Within HISS, the (001) surface of orthorhombic WNiSi (Pnma, no. 62) (slab thickness = 6.9 Å) is found to have a density of states within about 0.2 eV of the Fermi level of 0.353 states/eV per atom. Within DFT-PBEsol, the (110) surface of TiNbMoAl (P4mm) (4.6 Å film) is found to have a density of states within about 0.2 eV of the Fermi level of 1.324 states/eV per atom. The (101) surface of tetragonal AgZn4 (I4/mmm, no. 139) (slab thickness = 8.2 Å) was studied in DFT-PBEsol, where its density of states within about 0.2 eV of the Fermi level equals 0.367 states/eV per atom. Within optB88-vdW, orthorhombic LaPdGa2Si (Imm2, no. 44) is found to have a density of states within about 0.2 eV of the Fermi level of 0.253 states/eV per atom. Within DFT-PBEsol, the (101) surface of tetragonal Pt4Sn (I4/m, no. 87) (slab thickness = 10.2 Å) is found to have a density of states within about 0.2 eV of the Fermi level of 0.903 states/eV per atom. Within DFT (r2SCAN), the (100) surface of tetragonal Rh2Pd (I4/mmm, no. 139) (slab thickness = 6.7 Å) is found to have a density of states within about 0.2 eV of the Fermi level of 1.984 states/eV per atom. The (001) surface of lacunar spinel Ti4GaS8 (slab thickness = 14.8 Å) was studied in DFT-PBEsol, where its density of states within about 0.2 eV of the Fermi level equals 0.638 states/eV per atom. Within DFT (LDA), the (001) surface of MgHfSb (P4/nmm) (14.7 Å film) is found to have a density of states within about 0.2 eV of the Fermi level of 0.308 states/eV per atom. The (001) surface of tetragonal NbNi4P2 (P4_2/mnm, no. 136) (slab thickness = 7.0 Å) was studied in SOGGA, where its density of states within about 0.2 eV of the Fermi level equals 0.791 states/eV per atom. The (100) surface of CaScTiPt2 (I-4m2) (13.1 Å film) was studied in rev-vdW-DF2, where its density of states within about 0.2 eV of the Fermi level equals 1.041 states/eV per atom. Within r2SCAN+SOC, the (101) surface of tetragonal CuInSn (P4_2/mmc, no. 131) (slab thickness = 14.6 Å) (remark: doubtful) is found to have a density of states within about 0.2 eV of the Fermi level of 0.356 states/eV per atom. Within MVS, the (001) surface of tetragonal CaNi4Ge6 (I-42m, no. 121) (slab thickness = 8.7 Å) is found to have a density of states within about 0.2 eV of the Fermi level of 0.416 states/eV per atom. Within DFT-PBEsol, cubic WCr3 (Fm-3m, no. 225) is found to have a density of states within about 0.2 eV of the Fermi level of 0.672 states/eV per atom. Within r2SCAN+SOC, the (11-20) surface of trigonal PtCu2 (P-3m1, no. 164) (slab thickness = 8.0 Å) is found to have a density of states within about 0.2 eV of the Fermi level of 0.551 states/eV per atom. Within DFT-PBEsol, the (001) surface of tetragonal Co8Cu (I4/mmm, no. 139) (slab thickness = 3.5 Å) is found to have a density of states within about 0.2 eV of the Fermi level of 1.069 states/eV per atom, a spin polarisation near the Fermi level of -66.99 % and a largest spin moment on one atom of 1.793 μB. Within optPBE-vdW, the (110) surface of monoclinic Ta5WC6 (C2/m, no. 12) (slab thickness = 8.9 Å) is found to have a density of states within about 0.2 eV of the Fermi level of 0.421 states/eV per atom.